CeB$_{12}$ (cerium dodecaboride) (No. 225) by r2SCAN => ρ$_{calc}$ 4.19 g cm⁻³, E$_{compound}$ − E$_{competing}$ phases 48 meV atom⁻¹, cohesion energy 6.28 eV per atom, density of states at the Fermi level 0.24 per eV per atom
KMn$_{2}$PS (No. 107) by r²SCAN+rVV10 => ρ$_{calc}$ 3.31 g cm⁻³, E$_{compound}$ − E$_{competing}$ phases 9 meV atom⁻¹, cohesion energy 3.85 eV per atom
Ba$_{2}$CrF$_{6}$ (No. 139) by r2SCAN => ρ$_{calc}$ 5.25 g cm⁻³, cohesion energy 5.10 eV per atom, density of states at the Fermi level 0.078 per eV per atom
MgHf$_{3}$ReRh$_{3}$ (No. 160) by PBE => ρ$_{calc}$ 12.90 g cm⁻³, E$_{compound}$ − E$_{competing}$ phases 33 meV atom⁻¹, cohesion energy 6.43 eV per atom, density of states at the Fermi level 0.35 per eV per atom
MgCuAs (Cmmm) by r2SCAN => ρ$_{calc}$ 5.01 g cm⁻³, E$_{compound}$ − E$_{competing}$ phases 94 meV atom⁻¹, cohesion energy 3.18 eV per atom, density of states at the Fermi level 0.30 per eV per atom
ordered Mg$_{0.5}$Zn$_{0.5}$O (No. 141) by r2SCAN => ρ$_{calc}$ 5.32 g cm⁻³, E$_{compound}$ − E$_{competing}$ phases 46 meV atom⁻¹
Li4CuZnO4 (Pmm2) by r2SCAN => ρ$_{calc}$ 3.88 g cm⁻³, E$_{compound}$ − E$_{competing}$ phases 75 meV atom⁻¹, cohesion energy 3.94 eV per atom
LuSBr (No. 59) by rev-vdW-DF2 => ρ$_{calc}$ 5.72 g cm⁻³; vs experiment: density 5.67 g/cm³ (FeOCl type, X-ray density)
Mg$_{5}$N$_{2}$S$_{2}$ (No. 166) by r2SCAN => ρ$_{calc}$ 2.81 g cm⁻³, E$_{compound}$ − E$_{competing}$ phases 109 meV atom⁻¹, cohesion energy 3.82 eV per atom
MoFeGa6 (P41212) by r2SCAN => ρ$_{calc}$ 6.67 g cm⁻³, E$_{compound}$ − E$_{competing}$ phases 99 meV atom⁻¹, cohesion energy 3.47 eV per atom
KSnS$_{2}$ (No. 166) by r2SCAN => ρ$_{calc}$ 3.61 g cm⁻³, E$_{compound}$ − E$_{competing}$ phases 121 meV atom⁻¹, cohesion energy 3.33 eV per atom, density of states at the Fermi level 0.88 per eV per atom
inverse spinel nickel gallate (No. 74) by r²SCAN+U => ρ$_{calc}$ 6.16 g cm⁻³, E$_{compound}$ − E$_{competing}$ phases 6 meV atom⁻¹
LiAuF$_{4}$ (lithium tetrafluoroaurate) (No. 15) by r2SCAN => ρ$_{calc}$ 6.04 g cm⁻³, E$_{compound}$ − E$_{competing}$ phases -92 meV atom⁻¹, cohesion energy 3.34 eV per atom
Cs2Pd3Bi7 (P6mm) by r2SCAN => ρ$_{calc}$ 7.85 g cm⁻³, E$_{compound}$ − E$_{competing}$ phases 15 meV atom⁻¹, cohesion energy 2.79 eV per atom, density of states at the Fermi level 0.31 per eV per atom
MgMnNiGa (No. 216) by r2SCAN => ρ$_{calc}$ 6.16 g cm⁻³, cohesion energy 3.30 eV per atom, density of states at the Fermi level 0.231 per eV per atom
Au$_{2}$InSn$_{3}$ (No. 224) by r2SCAN => ρ$_{calc}$ 9.62 g cm⁻³, cohesion energy 3.28 eV per atom, density of states at the Fermi level 0.38 per eV per atom